Relaxed structures from a DFT study of interstitial Zn at the Ga core of the perfect 60° dislocation in GaAs (F-43m)

They can include metastable forms and reference structures, such as a clean host or a free molecule. Learned potentials proposed many of the starting structures, and made any amorphous part.

The defect in the perfect supercell (As288Ga288Zn), relaxed in r2SCAN:
577
Lattice="20.8284 -19.6372 0 20.8284 19.6372 0 0 0 16.0337" pbc="T T T"
As 20.841 -17.163 0
Ga 23.153 -16.352 0
As 16.2 -13.906 0
As 23.147 -13.901 0
Ga 18.515 -13.089 0
Ga 25.46 -13.087 0
As 11.571 -10.634 0
As 18.513 -10.635 0
As 25.456 -10.634 0
Ga 13.885 -9.818 0
Ga 20.828 -9.818 0
Ga 27.77 -9.819 0.001
As 13.885 -7.364 0
As 20.826 -7.364 0
As 27.764 -7.364 0
Ga 9.258 -6.544 0
Ga 16.199 -6.546 0
Ga 23.139 -6.546 0
Ga 30.076 -6.546 0.001
As 9.259 -4.091 0
As 16.198 -4.092 0
As 23.137 -4.092 0
As 30.056 -4.091 -0.001
As 37.12 -4.059 0.002
Ga 4.635 -3.273 0
Ga 11.572 -3.274 0
Ga 18.512 -3.275 0
Ga 25.449 -3.272 0
Ga 32.35 -3.236 0
As 4.629 -0.82 0
As 11.572 -0.82 0
As 18.514 -0.822 0
As 25.454 -0.817 0
As 32.391 -0.788 -0.001
As 39.371 -0.784 -0.001
Ga 0.022 0.024 0.001
Ga 6.942 -0.005 0
Ga 13.886 -0.003 0
Ga 20.827 -0.002 0
Ga 27.767 0.003 0
Ga 34.712 0.012 0.001
As 6.938 2.447 0
As 13.886 2.45 0
As 20.828 2.453 0
As 27.769 2.457 -0.001
As 34.714 2.464 -0.001
Ga 9.25 3.26 0
Ga 16.201 3.264 0
Ga 23.142 3.273 0
Ga 30.082 3.28 -0.001
Ga 37.03 3.278 0
As 9.244 5.71 0
As 16.201 5.717 0.001
As 23.143 5.727 0
As 30.083 5.733 -0.001
Ga 11.557 6.517 0.001
Ga 18.514 6.539 0
Ga 25.456 6.547 0
Ga 32.398 6.549 0
As 11.549 8.963 0
As 18.517 8.995 0
As 25.457 9.002 0
Ga 13.885 9.7 -0.001
Ga 20.831 9.816 0
Ga 27.771 9.822 0
As 13.886 12.18 -0.001
As 20.835 12.272 0
As 27.772 12.276 0
Ga 16.246 13.059 0.001
Ga 23.149 13.093 0
As 23.151 15.547 0.001
Ga 18.629 16.406 0.003
Ga 19.677 -16.357 2.005
As 19.673 -13.904 2.005
As 26.612 -13.912 2.005
Ga 15.042 -13.089 2.005
Ga 21.987 -13.088 2.005
As 15.042 -10.635 2.004
As 21.985 -10.635 2.005
As 28.922 -10.644 2.005
Ga 10.413 -9.816 2.004
Ga 17.356 -9.818 2.004
Ga 24.298 -9.818 2.005
As 10.414 -7.362 2.004
As 17.355 -7.364 2.004
As 24.296 -7.364 2.005
As 31.218 -7.376 2.009
Ga 33.534 -6.582 2.042
Ga 12.728 -6.546 2.004
Ga 19.669 -6.547 2.004
Ga 26.608 -6.545 2.005
As 5.791 -4.089 2.005
As 12.729 -4.092 2.004
As 19.668 -4.093 2.004
As 26.602 -4.09 2.006
Ga 8.104 -3.273 2.005
Ga 15.042 -3.274 2.004
Ga 21.981 -3.274 2.004
Ga 28.911 -3.268 2.013
Ga 35.895 -3.238 2.043
As 1.165 -0.815 2.006
As 8.101 -0.819 2.005
As 15.043 -0.821 2.004
As 21.984 -0.819 2.004
As 28.923 -0.814 2.005
As 35.875 -0.789 2.009
Ga 3.478 0.003 2.006
Ga 10.415 -0.003 2.005
Ga 17.357 -0.005 2.004
Ga 24.297 0.001 2.004
Ga 31.233 0.017 2.012
Ga 38.201 0.013 2.005
As 17.358 2.448 2.005
As 3.474 2.457 2.005
As 10.414 2.45 2.005
As 24.298 2.455 2.004
As 31.238 2.467 2.006
As 38.19 2.464 2.005
Ga 5.787 3.272 2.005
Ga 12.729 3.265 2.006
Ga 19.671 3.269 2.004
Ga 26.612 3.275 2.004
Ga 33.554 3.279 2.005
As 12.729 5.718 2.006
As 19.672 5.724 2.005
As 26.613 5.729 2.004
As 33.556 5.732 2.004
Ga 8.097 6.539 2.006
Ga 15.051 6.517 2.018
Ga 21.986 6.545 2.004
Ga 28.926 6.551 2.003
As 15.055 8.963 2.02
As 21.987 8.999 2.004
As 28.927 9.004 2.004
Ga 10.407 9.802 2.005
Ga 17.361 9.802 2.009
Ga 24.301 9.819 2.004
As 17.375 12.261 2.022
As 24.303 12.274 2.005
Ga 19.69 13.093 2.009
Ga 26.617 13.094 2.004
As 19.713 15.547 2.023
Ga 22.017 16.367 2.017
As 33.517 -4.064 2.067
As 20.83 -17.181 4.009
Ga 23.144 -16.363 4.009
As 16.199 -13.906 4.009
As 23.142 -13.909 4.009
Ga 18.514 -13.089 4.009
Ga 25.456 -13.092 4.009
As 11.571 -10.634 4.008
As 18.513 -10.635 4.009
As 25.454 -10.638 4.009
Ga 13.885 -9.817 4.008
Ga 20.827 -9.818 4.009
Ga 27.767 -9.82 4.009
As 13.885 -7.364 4.008
As 20.825 -7.365 4.008
As 27.761 -7.365 4.011
Ga 9.258 -6.544 4.008
Ga 16.198 -6.546 4.008
Ga 23.138 -6.546 4.008
Ga 30.071 -6.543 4.019
As 9.26 -4.091 4.009
As 16.198 -4.093 4.007
As 23.135 -4.092 4.009
As 30.049 -4.088 4.026
As 37.045 -4.094 4.028
Ga 4.645 -3.271 4.016
Ga 11.573 -3.274 4.009
Ga 18.51 -3.275 4.007
Ga 25.446 -3.271 4.011
As 4.634 -0.817 4.01
As 11.572 -0.821 4.009
As 18.514 -0.822 4.008
As 25.453 -0.817 4.008
As 32.386 -0.783 4.025
As 39.347 -0.815 4.01
Ga 0.007 0.002 4.009
Ga 6.947 0.001 4.01
Ga 13.886 -0.004 4.009
Ga 20.826 -0.001 4.008
Ga 27.766 0.004 4.011
Ga 34.707 0.014 4.018
As 13.887 2.449 4.01
As 6.945 2.455 4.009
As 20.828 2.453 4.008
As 27.768 2.458 4.008
As 34.711 2.465 4.011
Ga 9.259 3.271 4.009
Ga 16.204 3.257 4.015
Ga 23.141 3.273 4.007
Ga 30.08 3.283 4.01
Ga 37.029 3.278 4.009
As 9.257 5.725 4.01
As 16.208 5.707 4.02
As 23.143 5.728 4.008
As 30.082 5.736 4.008
Ga 11.572 6.54 4.009
Ga 18.518 6.537 4.012
Ga 25.456 6.547 4.008
Ga 32.398 6.55 4.008
As 11.571 8.996 4.01
As 18.519 8.992 4.013
As 25.457 9.002 4.008
Ga 13.89 9.8 4.012
Ga 20.832 9.816 4.01
Ga 27.77 9.823 4.007
As 13.894 12.259 4.028
As 20.838 12.272 4.013
As 27.773 12.276 4.008
Ga 16.205 13.088 4.015
Ga 23.152 13.092 4.011
As 23.165 15.546 4.02
Ga 18.534 16.368 4.013
Ga 32.343 -3.231 4.084
Ga 19.672 -16.363 6.013
As 19.67 -13.909 6.013
As 26.614 -13.909 6.013
Ga 15.042 -13.088 6.013
Ga 21.984 -13.092 6.013
As 15.041 -10.635 6.013
As 21.983 -10.638 6.013
As 28.927 -10.637 6.013
Ga 10.414 -9.816 6.012
Ga 17.355 -9.818 6.013
Ga 24.296 -9.819 6.013
As 10.415 -7.362 6.012
As 17.354 -7.364 6.012
As 24.293 -7.365 6.013
As 31.239 -7.364 6.015
Ga 12.729 -6.545 6.012
Ga 19.668 -6.548 6.012
Ga 26.604 -6.545 6.016
Ga 33.552 -6.544 6.021
As 5.798 -4.09 6.017
As 12.73 -4.092 6.012
As 19.664 -4.094 6.011
As 26.591 -4.09 6.02
As 33.555 -4.09 6.03
Ga 8.109 -3.272 6.015
Ga 15.043 -3.275 6.012
Ga 21.974 -3.273 6.01
Ga 28.899 -3.269 6.024
Ga 35.868 -3.268 6.021
As 1.161 -0.817 6.014
As 8.104 -0.818 6.014
As 15.044 -0.822 6.013
As 21.982 -0.82 6.011
As 28.921 -0.813 6.016
As 35.87 -0.814 6.015
Ga 3.475 0.002 6.013
Ga 10.417 -0.001 6.014
Ga 17.359 -0.009 6.015
Ga 24.295 0.002 6.012
Ga 31.229 0.026 6.024
Ga 38.186 0.002 6.014
As 17.362 2.443 6.016
As 3.473 2.456 6.013
As 10.416 2.453 6.013
As 24.297 2.456 6.011
As 31.233 2.476 6.019
As 38.185 2.456 6.013
Ga 5.787 3.273 6.013
Ga 12.73 3.269 6.013
Ga 19.673 3.268 6.013
Ga 26.61 3.277 6.011
Ga 33.552 3.282 6.015
As 12.73 5.724 6.014
As 19.675 5.723 6.015
As 26.613 5.73 6.011
As 33.555 5.734 6.014
Ga 8.1 6.545 6.013
Ga 15.046 6.536 6.016
Ga 21.988 6.544 6.014
Ga 28.924 6.556 6.01
As 15.047 8.991 6.016
As 21.989 8.998 6.013
As 28.927 9.008 6.011
Ga 10.413 9.817 6.014
Ga 17.36 9.813 6.014
Ga 24.303 9.818 6.013
As 17.363 12.27 6.017
As 24.306 12.273 6.015
Ga 19.677 13.092 6.014
Ga 26.619 13.093 6.014
As 19.682 15.546 6.017
Ga 21.996 16.366 6.016
As 20.829 -17.182 8.017
Ga 23.144 -16.364 8.017
As 16.198 -13.908 8.017
As 23.142 -13.909 8.017
Ga 18.512 -13.091 8.017
Ga 25.457 -13.091 8.017
As 11.57 -10.631 8.017
As 18.511 -10.637 8.017
As 25.455 -10.637 8.017
Ga 13.885 -9.816 8.017
Ga 20.825 -9.82 8.017
Ga 27.769 -9.819 8.017
As 13.885 -7.363 8.017
As 20.822 -7.366 8.017
As 27.766 -7.364 8.017
Ga 9.261 -6.544 8.017
Ga 16.199 -6.546 8.017
Ga 23.134 -6.547 8.016
Ga 30.079 -6.542 8.017
As 9.266 -4.091 8.017
As 16.198 -4.093 8.017
As 23.122 -4.093 8.016
As 30.076 -4.087 8.017
As 37.032 -4.091 8.018
Ga 4.637 -3.271 8.017
Ga 11.577 -3.273 8.017
Ga 18.512 -3.278 8.017
Ga 25.429 -3.271 8.016
Ga 32.392 -3.267 8.016
As 4.632 -0.817 8.017
As 11.574 -0.819 8.017
As 18.516 -0.826 8.017
As 25.448 -0.816 8.016
As 32.392 -0.811 8.016
As 39.345 -0.817 8.017
Ga 0.003 0.001 8.017
Ga 6.946 0.001 8.017
Ga 13.888 -0.003 8.017
Ga 20.828 -0.003 8.017
Ga 27.761 0.007 8.016
Ga 34.708 0.005 8.017
As 6.945 2.455 8.017
As 13.888 2.451 8.017
As 20.83 2.451 8.017
As 27.766 2.461 8.016
As 34.711 2.459 8.016
Ga 9.259 3.272 8.017
Ga 16.203 3.265 8.017
Ga 23.142 3.272 8.017
Ga 30.074 3.298 8.016
Ga 37.027 3.275 8.017
As 9.258 5.727 8.017
As 16.204 5.719 8.018
As 23.145 5.726 8.017
As 30.079 5.747 8.016
Ga 11.572 6.543 8.018
Ga 18.517 6.541 8.017
Ga 25.458 6.547 8.017
Ga 32.397 6.553 8.017
As 11.572 8.998 8.017
As 18.518 8.996 8.017
As 25.46 9.001 8.017
Ga 13.887 9.814 8.017
Ga 20.832 9.817 8.017
Ga 27.772 9.822 8.017
As 13.887 12.271 8.016
As 20.834 12.272 8.017
As 27.775 12.275 8.017
Ga 16.201 13.091 8.018
Ga 23.148 13.092 8.017
As 23.152 15.546 8.018
Ga 18.519 16.365 8.017
Ga 19.671 -16.363 10.021
As 19.67 -13.909 10.021
As 26.614 -13.909 10.021
Ga 15.041 -13.088 10.021
Ga 21.984 -13.092 10.021
As 15.042 -10.635 10.021
As 21.983 -10.638 10.021
As 28.927 -10.637 10.021
Ga 10.414 -9.815 10.022
Ga 17.355 -9.818 10.021
Ga 24.296 -9.82 10.02
As 10.415 -7.362 10.022
As 17.355 -7.364 10.021
As 24.292 -7.366 10.019
As 31.239 -7.365 10.02
Ga 12.729 -6.545 10.021
Ga 19.668 -6.548 10.022
Ga 26.603 -6.545 10.018
Ga 33.552 -6.544 10.012
As 5.797 -4.09 10.018
As 12.731 -4.092 10.022
As 19.665 -4.094 10.023
As 26.588 -4.091 10.013
As 33.554 -4.089 10.002
Ga 8.109 -3.272 10.019
Ga 15.043 -3.275 10.021
Ga 21.975 -3.273 10.023
Ga 28.896 -3.268 10.007
Ga 35.868 -3.269 10.013
As 1.161 -0.817 10.021
As 8.104 -0.818 10.021
As 15.044 -0.821 10.021
As 21.982 -0.819 10.022
As 28.92 -0.813 10.017
As 35.87 -0.815 10.019
Ga 3.475 0.001 10.021
Ga 10.417 -0.001 10.021
Ga 17.359 -0.008 10.02
Ga 24.295 0.002 10.021
Ga 31.228 0.028 10.008
Ga 38.186 0.002 10.02
As 17.361 2.443 10.017
As 3.473 2.455 10.021
As 10.416 2.453 10.021
As 24.297 2.456 10.022
As 31.233 2.478 10.012
As 38.185 2.456 10.021
Ga 5.787 3.273 10.021
Ga 12.731 3.269 10.021
Ga 19.673 3.268 10.02
Ga 26.61 3.276 10.021
Ga 33.552 3.282 10.018
As 12.73 5.724 10.021
As 19.675 5.722 10.02
As 26.613 5.73 10.022
As 33.555 5.734 10.02
Ga 8.1 6.545 10.021
Ga 15.047 6.536 10.02
Ga 21.988 6.544 10.021
Ga 28.924 6.556 10.023
As 15.047 8.991 10.018
As 21.989 8.998 10.02
As 28.927 9.008 10.023
Ga 10.413 9.817 10.02
Ga 17.36 9.814 10.02
Ga 24.303 9.818 10.02
As 17.362 12.27 10.019
As 24.306 12.272 10.02
Ga 19.677 13.091 10.02
Ga 26.619 13.094 10.02
As 19.682 15.546 10.018
Ga 21.996 16.366 10.02
Ga 32.336 -3.231 11.943
As 20.83 -17.181 12.025
Ga 23.144 -16.364 12.025
As 16.199 -13.906 12.024
As 23.142 -13.91 12.025
Ga 18.514 -13.089 12.025
Ga 25.456 -13.092 12.025
As 11.571 -10.633 12.025
As 18.513 -10.635 12.025
As 25.454 -10.638 12.024
Ga 13.885 -9.817 12.025
Ga 20.827 -9.819 12.025
Ga 27.767 -9.82 12.024
As 13.885 -7.364 12.026
As 20.825 -7.365 12.025
As 27.761 -7.365 12.022
Ga 9.258 -6.544 12.025
Ga 16.199 -6.546 12.025
Ga 23.138 -6.546 12.025
Ga 30.07 -6.544 12.015
As 9.26 -4.09 12.026
As 16.198 -4.093 12.026
As 23.134 -4.092 12.025
As 30.045 -4.089 12.005
As 37.044 -4.094 12.008
Ga 4.644 -3.271 12.02
Ga 11.573 -3.274 12.025
Ga 18.511 -3.275 12.027
Ga 25.445 -3.271 12.023
As 4.634 -0.817 12.024
As 11.572 -0.82 12.025
As 18.514 -0.822 12.026
As 25.452 -0.817 12.024
As 32.384 -0.783 12.005
As 39.347 -0.815 12.024
Ga 0.006 0.002 12.026
Ga 6.947 0.001 12.025
Ga 13.886 -0.004 12.025
Ga 20.827 -0.001 12.026
Ga 27.765 0.004 12.022
Ga 34.707 0.012 12.016
As 13.887 2.449 12.024
As 6.945 2.455 12.025
As 20.828 2.453 12.026
As 27.768 2.458 12.024
As 34.711 2.464 12.022
Ga 9.259 3.271 12.025
Ga 16.205 3.258 12.02
Ga 23.141 3.273 12.026
Ga 30.08 3.283 12.023
Ga 37.028 3.277 12.024
As 9.257 5.726 12.025
As 16.207 5.708 12.017
As 23.143 5.727 12.026
As 30.083 5.736 12.025
Ga 11.572 6.539 12.026
Ga 18.518 6.537 12.023
Ga 25.456 6.547 12.026
Ga 32.398 6.55 12.025
As 11.571 8.995 12.024
As 18.52 8.992 12.021
As 25.458 9.002 12.026
Ga 13.889 9.8 12.022
Ga 20.832 9.816 12.024
Ga 27.77 9.823 12.027
As 13.895 12.259 12.007
As 20.838 12.272 12.021
As 27.773 12.277 12.026
Ga 16.206 13.089 12.021
Ga 23.152 13.092 12.023
As 23.164 15.546 12.016
Ga 18.532 16.368 12.022
Ga 19.677 -16.357 14.029
As 19.672 -13.905 14.029
As 26.612 -13.911 14.029
Ga 15.042 -13.089 14.029
Ga 21.987 -13.089 14.029
As 15.042 -10.635 14.03
As 21.985 -10.635 14.029
As 28.922 -10.642 14.029
Ga 10.414 -9.816 14.03
Ga 17.356 -9.818 14.029
Ga 24.298 -9.818 14.029
As 10.415 -7.362 14.03
As 17.355 -7.364 14.03
As 24.296 -7.364 14.029
As 31.218 -7.375 14.026
Ga 33.532 -6.576 13.989
Ga 12.728 -6.546 14.03
Ga 19.669 -6.547 14.03
Ga 26.608 -6.545 14.028
As 5.791 -4.09 14.029
As 12.729 -4.092 14.03
As 19.668 -4.093 14.03
As 26.602 -4.091 14.027
As 33.512 -4.057 13.96
Ga 8.104 -3.272 14.03
Ga 15.042 -3.274 14.03
Ga 21.98 -3.274 14.03
Ga 28.91 -3.268 14.02
Ga 35.895 -3.24 13.994
As 1.165 -0.815 14.029
As 8.101 -0.819 14.03
As 15.043 -0.821 14.03
As 21.984 -0.819 14.03
As 28.922 -0.814 14.027
As 35.873 -0.792 14.026
Ga 3.477 0.003 14.028
Ga 10.415 -0.003 14.029
Ga 17.357 -0.005 14.03
Ga 24.297 0.001 14.029
Ga 31.232 0.015 14.019
Ga 38.198 0.012 14.029
As 17.358 2.448 14.029
As 3.474 2.457 14.029
As 10.414 2.45 14.03
As 24.298 2.455 14.029
As 31.238 2.466 14.026
As 38.19 2.464 14.029
Ga 5.787 3.272 14.029
Ga 12.728 3.265 14.028
Ga 19.671 3.27 14.029
Ga 26.612 3.275 14.029
Ga 33.554 3.279 14.028
As 12.728 5.718 14.03
As 19.672 5.724 14.03
As 26.613 5.729 14.03
As 33.556 5.733 14.029
Ga 8.097 6.54 14.029
Ga 15.05 6.516 14.02
Ga 21.986 6.545 14.03
Ga 28.926 6.551 14.03
As 15.055 8.962 14.012
As 21.987 8.999 14.029
As 28.927 9.005 14.03
Ga 10.409 9.802 14.029
Ga 17.362 9.801 14.025
Ga 24.301 9.819 14.03
As 17.375 12.261 14.014
As 24.303 12.274 14.029
Ga 19.689 13.094 14.026
Ga 26.616 13.094 14.03
As 19.71 15.549 14.013
Ga 22.015 16.367 14.019
Zn 34.722 -4.91 16.029
